Crystal, Space group, System, Method, Workfunction [eV]
ScRhAu₂ (1 0 0) surface, No. 119, film thickness 8.1 Å, DFT (r2SCAN), 4.1